We ran r²SCAN+SOC on electrons in BaSrNb4O12 (space group P4/mmm) and found that its Seebeck coefficient at 900 K and a carrier concentration of 1e+18 cm⁻³ is -715 μV K⁻¹, its Seebeck coefficient at 900 K and a carrier concentration of 1e+19 cm⁻³ is -517 μV K⁻¹, its Seebeck coefficient at 900 K and a carrier concentration of 1e+20 cm⁻³ is -322 μV K⁻¹ and its Seebeck coefficient at 900 K and a carrier concentration of 1e+21 cm⁻³ is -140 μV K⁻¹.
When holes in Ba3AlSb3 (space group Cmce) is calculated with r²SCAN+SOC (remark: The undoped crystal's own electrons and holes change the coefficient by 10 μV/K or more up to 10¹⁸ per cm³ at 600 K and up to 10¹⁹ at 900 K, and the second set's often at heavier doping and lower temperature too. Those values hang on the gap, and on giving electrons and holes the same relaxation time. r2SCAN usually makes a gap too narrow. HSE06 gives these bands a gap of 0.80 eV), the Seebeck coefficient at 900 K and a carrier concentration of 1e+18 cm⁻³ is 24 μV K⁻¹, the Seebeck coefficient at 900 K and a carrier concentration of 1e+19 cm⁻³ is 387 μV K⁻¹, the Seebeck coefficient at 900 K and a carrier concentration of 1e+20 cm⁻³ is 286 μV K⁻¹ and the Seebeck coefficient at 900 K and a carrier concentration of 1e+21 cm⁻³ is 106 μV K⁻¹.
When holes in TlInS$_{2}$ (space group R-3m) is calculated with HSE06+SOC, the Seebeck coefficient at 900 K and a carrier concentration of 1e+18 cm⁻³ is 585 μV K⁻¹, the Seebeck coefficient at 900 K and a carrier concentration of 1e+19 cm⁻³ is 394 μV K⁻¹, the Seebeck coefficient at 900 K and a carrier concentration of 1e+20 cm⁻³ is 204 μV K⁻¹ and the Seebeck coefficient at 900 K and a carrier concentration of 1e+21 cm⁻³ is 87 μV K⁻¹.
We ran r²SCAN+SOC on electrons in Ag2ZnSiSe4 (space group I-4) and found that its Seebeck coefficient at 900 K and a carrier concentration of 1e+18 cm⁻³ is -393 μV K⁻¹, its Seebeck coefficient at 900 K and a carrier concentration of 1e+19 cm⁻³ is -206 μV K⁻¹ and its Seebeck coefficient at 900 K and a carrier concentration of 1e+20 cm⁻³ is -73 μV K⁻¹.
When holes in K$_{2}$Pb$_{2}$O$_{3}$ (space group I2$_{1}$3) is calculated with r²SCAN+SOC, the Seebeck coefficient at 900 K and a carrier concentration of 1e+18 cm⁻³ is 503 μV K⁻¹, the Seebeck coefficient at 900 K and a carrier concentration of 1e+19 cm⁻³ is 308 μV K⁻¹ and the Seebeck coefficient at 900 K and a carrier concentration of 1e+20 cm⁻³ is 139 μV K⁻¹.
We ran HSE06+SOC on electrons in CaCuScTe$_{2}$Se (space group Cmcm) and found that its Seebeck coefficient at 900 K and a carrier concentration of 1e+18 cm⁻³ is -484 μV K⁻¹, its Seebeck coefficient at 900 K and a carrier concentration of 1e+19 cm⁻³ is -383 μV K⁻¹, its Seebeck coefficient at 900 K and a carrier concentration of 1e+20 cm⁻³ is -201 μV K⁻¹ and its Seebeck coefficient at 900 K and a carrier concentration of 1e+21 cm⁻³ is -76 μV K⁻¹.
When electrons in Rb$_{2}$PbCr$_{2}$O$_{8}$ (space group R-3m) is calculated with HSE06+SOC, the Seebeck coefficient at 900 K and a carrier concentration of 1e+18 cm⁻³ is -705 μV K⁻¹, the Seebeck coefficient at 900 K and a carrier concentration of 1e+19 cm⁻³ is -507 μV K⁻¹, the Seebeck coefficient at 900 K and a carrier concentration of 1e+20 cm⁻³ is -309 μV K⁻¹ and the Seebeck coefficient at 900 K and a carrier concentration of 1e+21 cm⁻³ is -122 μV K⁻¹.
When electrons in ordered AgSn$_{0.5}$Si$_{0.5}$Te$_{2}$ (space group Fmm2) is calculated with HSE06+SOC, the Seebeck coefficient at 900 K and a carrier concentration of 1e+18 cm⁻³ is -313 μV K⁻¹, the Seebeck coefficient at 900 K and a carrier concentration of 1e+19 cm⁻³ is -300 μV K⁻¹ and the Seebeck coefficient at 900 K and a carrier concentration of 1e+20 cm⁻³ is -177 μV K⁻¹.
When holes in Ca2B2O5 (space group P21/c) is calculated with r²SCAN+SOC, the Seebeck coefficient at 900 K and a carrier concentration of 1e+18 cm⁻³ is 772 μV K⁻¹, the Seebeck coefficient at 900 K and a carrier concentration of 1e+19 cm⁻³ is 574 μV K⁻¹, the Seebeck coefficient at 900 K and a carrier concentration of 1e+20 cm⁻³ is 374 μV K⁻¹ and the Seebeck coefficient at 900 K and a carrier concentration of 1e+21 cm⁻³ is 171 μV K⁻¹.
We ran r²SCAN+SOC on holes in Ca$_{5}$Ta$_{4}$O$_{15}$ (space group P-3m1) and found that its Seebeck coefficient at 900 K and a carrier concentration of 1e+18 cm⁻³ is 784 μV K⁻¹, its Seebeck coefficient at 900 K and a carrier concentration of 1e+19 cm⁻³ is 586 μV K⁻¹, its Seebeck coefficient at 900 K and a carrier concentration of 1e+20 cm⁻³ is 390 μV K⁻¹ and its Seebeck coefficient at 900 K and a carrier concentration of 1e+21 cm⁻³ is 212 μV K⁻¹.
When holes in BeSnP2 (space group I-42d) is calculated with HSE06+SOC, the Seebeck coefficient at 900 K and a carrier concentration of 1e+18 cm⁻³ is 650 μV K⁻¹, the Seebeck coefficient at 900 K and a carrier concentration of 1e+19 cm⁻³ is 453 μV K⁻¹, the Seebeck coefficient at 900 K and a carrier concentration of 1e+20 cm⁻³ is 264 μV K⁻¹ and the Seebeck coefficient at 900 K and a carrier concentration of 1e+21 cm⁻³ is 109 μV K⁻¹.
We ran HSE06+SOC on holes in ZnP$_{4}$ (space group P4$_{1}$2$_{1}$2) and found that its Seebeck coefficient at 900 K and a carrier concentration of 1e+18 cm⁻³ is 789 μV K⁻¹, its Seebeck coefficient at 900 K and a carrier concentration of 1e+19 cm⁻³ is 593 μV K⁻¹, its Seebeck coefficient at 900 K and a carrier concentration of 1e+20 cm⁻³ is 395 μV K⁻¹ and its Seebeck coefficient at 900 K and a carrier concentration of 1e+21 cm⁻³ is 194 μV K⁻¹.
We ran r²SCAN+SOC on holes in chalcopyrite BeSiP$_{2}$ and found that its Seebeck coefficient at 900 K and a carrier concentration of 1e+18 cm⁻³ is 695 μV K⁻¹, its Seebeck coefficient at 900 K and a carrier concentration of 1e+19 cm⁻³ is 497 μV K⁻¹, its Seebeck coefficient at 900 K and a carrier concentration of 1e+20 cm⁻³ is 302 μV K⁻¹ and its Seebeck coefficient at 900 K and a carrier concentration of 1e+21 cm⁻³ is 126 μV K⁻¹.
We ran HSE06+SOC on electrons in half-Heusler CaAuBi and found that its Seebeck coefficient at 900 K and a carrier concentration of 1e+18 cm⁻³ is -77 μV K⁻¹, its Seebeck coefficient at 900 K and a carrier concentration of 1e+19 cm⁻³ is -77 μV K⁻¹, its Seebeck coefficient at 900 K and a carrier concentration of 1e+20 cm⁻³ is -79 μV K⁻¹ and its Seebeck coefficient at 900 K and a carrier concentration of 1e+21 cm⁻³ is -57 μV K⁻¹.
When electrons in Li$_{4}$Ba$_{3}$Sb$_{4}$ (space group Immm) is calculated with r²SCAN+SOC (remark: The undoped crystal's own electrons and holes change the coefficient by 10 μV/K or more up to 10²⁰ per cm³ at 300 K, up to 10²⁰ at 600 K and up to 10²⁰ at 900 K, and the second set's often at heavier doping and lower temperature too. Those values, of which some even have their sign reversed, hang on the overlap, and on giving electrons and holes the same relaxation time. r2SCAN can close a real gap. HSE06 gives these bands a gap of 0.02 eV), the Seebeck coefficient at 900 K and a carrier concentration of 1e+18 cm⁻³ is -3 μV K⁻¹, the Seebeck coefficient at 900 K and a carrier concentration of 1e+19 cm⁻³ is -6 μV K⁻¹, the Seebeck coefficient at 900 K and a carrier concentration of 1e+20 cm⁻³ is -28 μV K⁻¹ and the Seebeck coefficient at 900 K and a carrier concentration of 1e+21 cm⁻³ is -33 μV K⁻¹.
When electrons in Ba2La2ZnW2O12 (space group R-3) is calculated with r²SCAN+SOC (remark: The electrons are so heavy that they may hop rather than move in bands, which the calculation assumes), the Seebeck coefficient at 900 K and a carrier concentration of 1e+18 cm⁻³ is -821 μV K⁻¹, the Seebeck coefficient at 900 K and a carrier concentration of 1e+19 cm⁻³ is -622 μV K⁻¹, the Seebeck coefficient at 900 K and a carrier concentration of 1e+20 cm⁻³ is -424 μV K⁻¹ and the Seebeck coefficient at 900 K and a carrier concentration of 1e+21 cm⁻³ is -224 μV K⁻¹.